Calculations on the band of the C-H stretch of CH3 bonded to C (the highest in wavenumber of 3 such; one mode per cell) at the reacting site after the step Hf(NEtMe)4 → Hf(NEtMe)3* + NEtMe* on clean β-Si3N4(0001) slab (computational cell 1.5 nm² in area) with rev-vdW-DF2 (remark: such values missed their lab check in r2SCAN+rVV10; the product may have lower forms) yield a harmonic normal-mode frequency of 3023 1/cm. With r2SCAN-D4//ωB97X-D3(BJ), we obtain for the gas-phase dissociative ionization e⁻ + Ru(dmae)2 → Ru(dmae)⁺ + dmae + 2 e⁻ (dmae: 2-dimethylaminoethoxo) (remark: not checked against measurements; a ground state's spin is unsure) a minimum energy thermochemically required for the reaction at 0 K of 10.50 eV. With optB88-vdW//rev-vdW-DF2, we obtain for Mo(110): cyclo[C(CH2CH3)CH2CH2CH2CH2CH]* → cyclo[C(CH2CH3)CH2CH2CH2CHCH]* + H* (remark: not checked against measurements) a reaction energy with each species adsorbed separately of -0.46 eV. Calculations on gaseous SiF⁺ (singlet, cation of: fluorosilylidyne radical) with ωB97X-D3(BJ) yield a Hirshfeld partial charge on silicon of 1.07 e and a Hirshfeld partial charge on fluorine of -0.07 e. With rev-vdW-DF2, we obtain for the elementary step TiF2* + H* → TiF* + HF* on C49-phase TiSi2(021) with Si termination (axis order a < c < b) (remark: the saddle is only one stage's, and another may be higher; DFT didn't follow the whole path) a Ti-F separation at the saddle point for the dissociating bond of 2.25 Å, a length of the forming F-H bond in the transition state of 1.13 Å, a ν‡ (magnitude of the imaginary frequency, fixed slab) of 508 1/cm, a net atomic Bader charges summed over the adsorbate in the transition state of 0.49 e and an E_ZPE(TS) − E_ZPE(IS) of -0.09 eV. Calculations on dissociative ionization of gaseous SiOFBr into SiOBr + F⁺ + 2 e⁻ by electron impact with ωB97M-V//ωB97X-D3(BJ) (remark: not checked against measurements) yield a minimum energy thermochemically required for the reaction at 0 K of 23.48 eV. With harmonic transition-state theory on optB88-vdW//rev-vdW-DF2, we obtain for the reaction RuF2* → RuF* + F* on Al-terminated RuAl(100) (remark: the same calculation in rev-vdW-DF2 missed its lab check on barriers; the barrier may be too low, as DFT didn't follow the whole path; an earlier saddle may be higher) a log10 of the forward rate coefficient in s⁻¹ at 200 °C of 11.6, a log10 of the forward rate coefficient in s⁻¹ at 300 °C of 11.9, a log10 of the forward rate coefficient in s⁻¹ at 400 °C of 12.1 and a log10(k_rev/s⁻¹) at 300 °C, per site at unit coverages of 7.4. Calculations on the point defect Co_Si in sinoite (disilicon dinitride oxide) (most stable configuration of each charge state) with r2SCAN meta-GGA (remark: not checked against measurements) yield an E(-1/-2) - E_VBM of 3.18 eV, a rate of change with pressure of ET − EV for the (-1/-2) level of 31 meV/GPa and a rate of change with pressure of EC − ET for the (-1/-2) level of 35 meV/GPa. With r2SCAN+rVV10 with HSE06 band edges, we obtain for the point defect P_Mo in 2H-molybdenum diselenide (optimal growth conditions for doping, P at -0.17 eV and Mo at -2.26 eV on a chemical-potential scale where the pure elements are 0) (remark: the defect may not keep this charge in a larger cell; not checked against measurements) an E_f(q = +1, EF = E_VBM) of 2.65 eV. With r2SCAN meta-GGA, we obtain for H_i near the a-SiO2/a-InGaZnO4 interface (1.5 Å into a-SiO2 from interface 1, q = +1: 1 O neighbors, q = -1: 1 In + 1 Zn neighbors, EF = E_VBM(a-InGaZnO4), H2 molecule reference) (remark: one site in one model; not checked against measurements) a defect formation energy E_f for q = +1 of -3.07 eV. Calculations on a free pair of neutral scandium and indium atoms (lowest-energy state found, zero impact parameter, as a function of c.m. collision energy) with scalar-relativistic MP2 (remark: not checked against measurements; less sure, as one determinant describes the pair poorly) yield a distance of closest approach r0 at E = 3 eV of 2.017 Å. Calculations on Ga3Zr2 (space group Fdd2) (structure optimized with r2SCAN, axes chosen so that b > a > c) with HSE06 hybrid DFT yield a vF (Fermi-surface average) of 5.20 ×10⁵ m/s. Calculations on SiH2(NMe2)2 adsorbed on bare α-Al2O3(0001) (molecular adsorbate, areal density 0.73 nm⁻²) with r2SCAN+rVV10 (remark: not checked against measurements; partly dissociated, with a bond stretched by over 18%; a bond of the surface opens) yield a ΔE_ads (negative means binding) of -3.21 eV. Calculations on methoxo(methyl)bis(methylcyclopentadienyl)hafnium adsorbed on a full inhibitor layer of bis(dimethylamino)dimethylsilane (bound by SiMe2(NMe2)2 + H* → SiC4H12N* + C2H7N; 1.7 per nm²) on a-HfO2 slab with 6.7 surface OH per nm² (1.19 nm² of surface per supercell) with optB88-vdW//r2SCAN+rVV10 (remark: not checked against measurements; one patch of a glass that a learned potential made) yield an adsorption energy for molecular (undissociated) adsorption, negative if favorable of -0.98 eV. With one-shot HSE06 on r2SCAN+rVV10 orbitals and geometries, we obtain for an unsupported 6-cation-layer Hf0.5Zr0.5O2 (010) slab cleaved from the monoclinic P21/c phase (alternating Hf/Zr planes, under -3% in-plane biaxial strain, no adsorbates) (remark: not checked against measurements; the k-mesh can miss a band edge) a depth of the bulk conduction band minimum below the higher of the two surface vacuum levels of 3.51 eV and a χ (bulk CBM, lower-E_vac side) of 3.47 eV. With r2SCAN meta-GGA, we obtain for an O atom (bonded to 1 In, 1 Ga and 1 Zn; to 1 In, 1 Ga and 2 Zn without the defect; 2.98 Å from the defect) at an O vacancy (charge +2; the missing O was bonded to 1 In, 1 Ga and 1 Zn; nearest metals In at 2.1 Å, Zn at 2.2 Å, Ga at 2.4 Å, Zn at 2.9 Å and Zn at 3.0 Å) in amorphous InGaZnO4 (remark: such values missed their lab check; a learned potential made the glass) an oxygen-17 quadrupolar coupling C_Q of 5.10 MHz and an EFG asymmetry parameter η of 0.67. With RPBE//rev-vdW-DF2, we obtain for AlHF2* → AlHF* + F* on Al/Ni-terminated NiAl(110) (remark: this method puts whole depositions too far uphill) a reaction energy with each species adsorbed separately of 0.76 eV. With r2SCAN meta-GGA, we obtain for an In atom (bonded to 6 O; 3.69 Å from the defect) at an O vacancy (charge +2; the missing O was bonded to 1 In, 1 Ga and 1 Zn; nearest metals Zn at 2.0 Å, Ga at 2.5 Å, In at 2.5 Å, Zn at 3.2 Å and Ga at 3.6 Å) in amorphous 4:2:3 indium-gallium-zinc oxide (remark: not checked against measurements; a learned potential made the glass; without the cell's charged background, about 0.2 eV higher per unit of positive charge; with the core hole its sign may differ) an initial-state In 1s core-level shift (CLS) from the mean In binding energy in the defect-free film of 0.39 eV and an initial-state chemical shift of the In 1s XPS binding energy from the same atom's defect-free value of 0.13 eV. With DD-RSH-CAM, we obtain for interstitial Cl in MgAl2O4 spinel (space group Fd-3m) (remark: a lower state may be missing; not converged with the cell's size; the guest may have taken a host atom's site; this method missed its lab check on levels) a photoluminescence linewidth at 300 K for recombination of a valence-band hole with the defect in charge state -1 of 0.95 eV. With HSE06 ΔSCF, we obtain for a Si atom (bonded to 4 Si at 2.35 to 2.44 Å; 1.0 Å into the Si from the interface) in a stack of Si(110) with an overlayer of SiO2 (model 2) (remark: atoms' shifts narrowly missed their lab check; one small model of the interface; the frozen core made Si's shifts 12% too large in test molecules) a Si 2p BE shift (reference: mean Si⁰ peak position inside the Si layer) of 0.14 eV. Calculations on Al on N's site in wurtzite AlN (space group P63mc) (charge 0, spin 1, about C3v symmetry) with HSE06 hybrid DFT yield an integrated spin density summed over all Al sites of 1.48 electrons and an integrated spin density summed over all N sites of 0.52 electrons. With HSE06 hybrid DFT, we obtain for the point defect P_Ge in cristobalite-like germanium diselenide (space group I-42d) (remark: the host's gap may be too narrow; this method missed its lab check) an E(+1/-1) - E_VBM of 1.62 eV and an E_CBM - E(+1/-1) of 0.85 eV. With HSE06 on r2SCAN geometries, we obtain for an O atom (bonded to 2 In and 2 Ga at 1.89 to 2.57 Å) in amorphous In-Ga-Zn oxide (In:Ga:Zn = 2:2:1) (defect-free, quenched sample 2) (remark: such values missed their lab check; a learned potential made the glass) an oxygen-17 quadrupolar coupling C_Q of -3.09 MHz. With HSE06-D3(BJ)//r2SCAN+rVV10, we obtain for the etch reaction TiO2(s) + 4 CH3COOH(g) → Ti(CH3COO)4(g) + 2 H2O(g) of bulk TiO2 (space group P42/mnm) (remark: only r2SCAN+rVV10 has a lab check's verdict) a total reaction energy per atom removed of 0.90 eV. With HSE06 on r2SCAN geometries, we obtain for diffusion of interstitial W in zirconium nitride (space group Fm-3m) (remark: not checked against measurements; a hybrid on so coarse a k-mesh is unreliable in a metal) a migration energy for three-dimensional diffusion of 1.80 eV. Calculations on an O atom (bonded to 2 Si at 1.63 to 1.65 Å with an angle of 120°; 5.2 Å from the defect's centre; 1.9 Å into the Si from the interface) at interstitial H (charge 0; spin moment 1 μB; 0.4 Å into the Si from the interface) in a stack of (001)Si/Si4O5N2 structure with r2SCAN ΔSCF on HSE06 geometries (remark: atoms' shifts narrowly missed their lab check; one small model of the interface; the mean of any spin-split line) yield an O 1s binding energy shift with respect to the same atom without the defect of 0.01 eV. Calculations on the decomposition of adsorbed acetylacetonate to CH3C(O)CHC(CH2)O* and H* over Pt(111) (acac: acetylacetonate) with rev-vdW-DF2 yield a C-H separation at the saddle point for the dissociating bond of 1.43 Å, a ν‡ (magnitude of the imaginary frequency, fixed slab) of 848 1/cm, a net atomic Bader charges summed over the adsorbate in the transition state of -0.24 e and an E_ZPE(TS) − E_ZPE(IS) of -0.16 eV. Calculations on wurtzite AlN co-doped with Zn (16.7% of cation sites) and Ge (16.7% of cation sites) (fully relaxed, single Al32Zn8Ge8N48 SQS) with r2SCAN+rVV10 yield a mean in-plane Born effective charge of N (plane normal to c) of -2.54 e and an average Born effective charge of N along the c axis of -2.67 e. With r2SCAN+rVV10, we obtain for the reaction O-[C5H13O2Si]* + HfI4 → O-HfI3* + [C5H13O2Si]I at a full inhibitor layer of trimethoxy(propyl)silane (bound by Si(nPr)(OMe)3 + H* → SiC5H13O2* + CH4O; 2.8 per nm²), less one molecule per cell, on a-SiO2 slab with 4.1 surface OH per nm² (1.45 nm² of surface per supercell) (remark: one patch of a glass that a learned potential made; the slab has a lower form) a transition-state Bader charge of the reacting O atom of -1.62 e, a transition-state Bader charge of the reacting Si atom of 2.92 e, a transition-state Bader charge of the reacting Hf atom of 2.28 e and a transition-state Bader charge of the reacting I atom of -0.57 e. With RPBE, we obtain for N migration by the interstitial mechanism in Al (space group Fm-3m) (path: the lowest for long-range travel) a migration barrier Em of 0.91 eV. With PBEsol on rescaled r2SCAN geometries, we obtain for an unsupported 1.07-nm-thick nanosheet with (0001) faces, made of ruthenium (space group P6_3/mmc) (5 layers of atoms, upper face decorated with ordered nitrogen adatoms at an areal density of 7.9 nm⁻²) (remark: not checked against measurements) an E_ads per N atom (vs. ½ N2, negative = exothermic, ZPE excluded) of -0.92 eV. Calculations on the V_Si-C_Si associate in zinc-blende SiGe (an ordered alloy, charge -1, spin 1/2, about Cs symmetry, nucleus: Si with 4 Ge at 2.40 to 2.45 Å, 4.33 Å from the atom with the most spin, mean of 2 alike) with PBEsol on HSE06 geometries (remark: the ground state is unsure; may be spin-contaminated; the isotropic part lacks core polarization) yield a ²⁹Si Fermi contact term of -9.76 MHz and a ²⁹Si anisotropic HFCC A_aniso (A∥ = A_iso + 2A_aniso) of -2.25 MHz.